DFT results

## AlN (P63mc, hexagonal), C substituting for Al at a mixed (a+c) threading dislocation, 1/3⟨11-23⟩(1-100) slip system, dislocation line along [0001], lowest-energy core configuration found, 1 defect per 10.0 Å of dislocation length
r²SCAN results
C nearest-neighbour distance at the dislocation core (q = +1): 1.32 Å
Löwdin charge on C at the dislocation core in charge state +1: 0.44 e
distance from the dislocation core center to the most stable site, q = +1: 4.8 Å
ΔV/V (Voronoi) of its most favorable site in the clean core (q = +1): 6.3 %